Mg5ZnTe3Se3 in R3, no. 146 by PET-OMat-S+D3(BJ) (machine-learned potential) => VRH shear modulus G 13.45 GPa, Hill Young's modulus E_H 36.56 GPa, c11 63.89 GPa, c12 37.27 GPa, c13 30.48 GPa, c33 64.41 GPa
K2CdZnF6 in Fm-3m, no. 225 by PET-MAD-S 1.6 (machine-learned potential) => VRH shear modulus G 28.53 GPa, Hill Young's modulus E_H 75.80 GPa, c11 135.6 GPa, c12 42.69 GPa, c44 20.35 GPa, polycrystalline Poisson's ratio ν (Hill average) 0.329
Ga6As5Sb in P3m1 by GFN1-xTB (tight binding) => VRH shear modulus G 25.52 GPa, Hill Young's modulus E_H 66.50 GPa, c11 90.32 GPa, c12 45.16 GPa, c13 29.15 GPa, c33 118.9 GPa
SrSn2SbAs in C2/m by PET-OMAD-S (machine-learned potential) => VRH shear modulus G 27.71 GPa, Hill Young's modulus E_H 67.34 GPa, ω_max(Γ) of the simulation cell 168.1 cm⁻¹, energy relative to the composition-weighted average of SrSn2Sb2 and SrSn2As2 in their R-3m forms 14.68 meV atom⁻¹, polycrystalline Poisson's ratio ν (Hill average) 0.215, v_L (polycrystal) 3.596 km/s
WMoRu3Ir3 in Amm2 by PET-OMAD-S (machine-learned potential) => VRH shear modulus G 173.3 GPa, Hill Young's modulus E_H 441.8 GPa, polycrystalline Poisson's ratio ν (Hill average) 0.274, v_L (polycrystal) 5.699 km/s, v_t (polycrystal) 3.178 km/s, Debye temperature from elastic constants 436.8 K
Co4PtNi in P6/mmm, no. 191 by EAM (force field) => VRH shear modulus G 61.76 GPa, Hill Young's modulus E_H 168.6 GPa, c11 340.4 GPa, c12 181.1 GPa, c13 109.3 GPa, c33 387.8 GPa
Al4P3N in Pm-3m, no. 221 by PET-OMat-S (machine-learned potential) => VRH shear modulus G 73.27 GPa, Hill Young's modulus E_H 183.1 GPa, ω_max(Γ) of the simulation cell 411.6 cm⁻¹, polycrystalline Poisson's ratio ν (Hill average) 0.249, v_L (polycrystal) 8.441 km/s, v_t (polycrystal) 4.879 km/s
TiPtAg in P4/nmm by PET-MAD-S 1.6 (machine-learned potential) => VRH shear modulus G 42.07 GPa, Hill Young's modulus E_H 113.9 GPa, c11 157.3 GPa, c12 141.9 GPa, c13 95.41 GPa, c33 187.4 GPa
BaMgIn3 in I4mm, no. 107 by PET-OMAD-S (machine-learned potential) => VRH shear modulus G 18.22 GPa, Hill Young's modulus E_H 46.51 GPa, c11 52.30 GPa, c12 21.53 GPa, c13 25.41 GPa, c33 65.70 GPa
LiGaSn in Fmmm, no. 69 by PET-OMat-S (machine-learned potential) => VRH shear modulus G 17.88 GPa, Hill Young's modulus E_H 45.74 GPa, polycrystalline Poisson's ratio ν (Hill average) 0.279, v_L (polycrystal) 3.480 km/s, v_t (polycrystal) 1.927 km/s, Debye temperature from elastic constants 226.5 K
K4SSe in P4/mmm, no. 123 by PET-MAD-S 1.6 (machine-learned potential) => VRH shear modulus G 9.03 GPa, Hill Young's modulus E_H 23.35 GPa, c11 30.70 GPa, c12 14.17 GPa, c13 11.53 GPa, c33 33.50 GPa
Hf2AlC MAX phase in P63/mmc by SevenNet-0 (machine-learned potential) => VRH shear modulus G 56.92 GPa, Hill Young's modulus E_H 149.9 GPa, c11 208.7 GPa, c12 86.60 GPa, c13 106.8 GPa, c33 213.4 GPa
Hg7S5Se2 in R3m, no. 160 by PBEsol => VRH shear modulus G 15.24 GPa, Hill Young's modulus E_H 42.00 GPa, c11 83.23 GPa, c12 46.57 GPa, c13 41.58 GPa, c33 89.92 GPa
Rb5K3S4 in Pm, no. 6 by PET-MAD-S 1.6 (machine-learned potential) => VRH shear modulus G 6.98 GPa, Hill Young's modulus E_H 18.56 GPa, polycrystalline Poisson's ratio ν (Hill average) 0.329, v_L (polycrystal) 3.134 km/s, v_t (polycrystal) 1.582 km/s, Debye temperature from elastic constants 164.0 K
WMoRu3Rh3 in Amm2, no. 38 by PET-OMAD-S (machine-learned potential) => VRH shear modulus G 145.0 GPa, Hill Young's modulus E_H 374.0 GPa, polycrystalline Poisson's ratio ν (Hill average) 0.289, v_L (polycrystal) 6.037 km/s, v_t (polycrystal) 3.286 km/s, Debye temperature from elastic constants 455.2 K
Ag2InBSe4 in I-4, no. 82 by MACE-MPA-0 (machine-learned potential) => VRH shear modulus G 14.12 GPa, Hill Young's modulus E_H 38.93 GPa, c11 67.53 GPa, c12 47.02 GPa, c13 46.04 GPa, c33 65.64 GPa
Ca4O3F2 in C2/m, no. 12 by PBEsol => VRH shear modulus G 43.72 GPa, Hill Young's modulus E_H 111.5 GPa, polycrystalline Poisson's ratio ν (Hill average) 0.275, v_L (polycrystal) 6.825 km/s, v_t (polycrystal) 3.804 km/s
DyYTi4Co4 in Cmmm by MACE-MPA-0 (machine-learned potential) => VRH shear modulus G 46.90 GPa, Hill Young's modulus E_H 124.8 GPa, ω_max(Γ) of the simulation cell 297.2 cm⁻¹, energy relative to the composition-weighted average of YTi2Co2 and DyTi2Co2 in their I4/mmm forms 0.234 meV atom⁻¹, polycrystalline Poisson's ratio ν (Hill average) 0.330, v_L (polycrystal) 5.304 km/s
PtCu4 in I4/m, no. 87 by EAM (force field) => VRH shear modulus G 55.84 GPa, Hill Young's modulus E_H 149.5 GPa, c11 218.8 GPa, c12 115.6 GPa, c13 134.3 GPa, c33 185.9 GPa
InAlO3 in C2/m, no. 12 by MACE-MPA-0+D3(BJ) (machine-learned potential) => VRH shear modulus G 52.61 GPa, Hill Young's modulus E_H 141.1 GPa, polycrystalline Poisson's ratio ν (Hill average) 0.341
SrMg2H6 in P4/mmm, no. 123 by MACE-MPA-0 (machine-learned potential) => VRH shear modulus G 25.32 GPa, Hill Young's modulus E_H 62.72 GPa, c11 73.69 GPa, c12 8.70 GPa, c13 29.94 GPa, c33 82.35 GPa
HfV2B6 in P6/mmm, no. 191 by MACE-MPA-0 (machine-learned potential) => VRH shear modulus G 223.8 GPa, Hill Young's modulus E_H 529.9 GPa, c11 607.4 GPa, c12 104.0 GPa, c13 157.2 GPa, c33 471.2 GPa
VTa2NbC4 in P4/mmm by SevenNet-l3i5 (machine-learned potential) => VRH shear modulus G 157.0 GPa, Hill Young's modulus E_H 407.7 GPa, c11 550.2 GPa, c12 299.5 GPa, c13 162.3 GPa, c33 684.3 GPa
Li2SiSSe2 in Imm2 by PET-OMat-S (machine-learned potential) => VRH shear modulus G 12.30 GPa, Hill Young's modulus E_H 32.97 GPa, polycrystalline Poisson's ratio ν (Hill average) 0.341, v_L (polycrystal) 4.151 km/s, v_t (polycrystal) 2.041 km/s, Debye temperature from elastic constants 244.4 K
CsCaAs in P4/nmm by SevenNet-l3i5 (machine-learned potential) => VRH shear modulus G 6.62 GPa, Hill Young's modulus E_H 16.27 GPa, c11 32.02 GPa, c12 9.46 GPa, c13 7.62 GPa, c33 6.73 GPa
K3RbBeAs2 in R3m by SevenNet-l3i5+D3(BJ) (machine-learned potential) => VRH shear modulus G 8.25 GPa, Hill Young's modulus E_H 21.27 GPa, c11 31.23 GPa, c12 12.69 GPa, c13 7.01 GPa, c33 35.80 GPa
Cd2HgBeS4 in Pmm2, no. 25 by PET-OMat-S (machine-learned potential) => VRH shear modulus G 21.72 GPa, Hill Young's modulus E_H 57.83 GPa, polycrystalline Poisson's ratio ν (Hill average) 0.331, v_L (polycrystal) 4.103 km/s, v_t (polycrystal) 2.061 km/s, Debye temperature from elastic constants 242.5 K
LiZrNO in P-6m2, no. 187 by MACE-MPA-0 (machine-learned potential) => VRH shear modulus G 68.87 GPa, Hill Young's modulus E_H 182.3 GPa, c11 245.3 GPa, c12 184.3 GPa, c13 74.38 GPa, c33 397.4 GPa
Ag2TiF6 in P-31m by AM05 (remark: doubtful: the cell is unstable against strain in DFT) => VRH shear modulus G 5.20 GPa, Hill Young's modulus E_H 15.18 GPa, c11 72.56 GPa, c12 53.15 GPa, c13 57.15 GPa, c33 78.89 GPa
TaPtZn2 in P4mm, no. 99 by PET-OMat-S (machine-learned potential) => VRH shear modulus G 65.54 GPa, Hill Young's modulus E_H 170.1 GPa, c11 226.1 GPa, c12 101.9 GPa, c13 110.0 GPa, c33 174.0 GPa
RbLi2As in R-3m by vdW-DF2 => VRH shear modulus G 12.96 GPa, Hill Young's modulus E_H 31.81 GPa, c11 64.18 GPa, c12 10.76 GPa, c13 0.52 GPa
MgZr2Rh in P4mm, no. 99 by PET-MAD-S 1.6 (machine-learned potential) => VRH shear modulus G 41.57 GPa, Hill Young's modulus E_H 106.5 GPa, c11 144.8 GPa, c12 60.69 GPa, c13 63.82 GPa, c33 86.22 GPa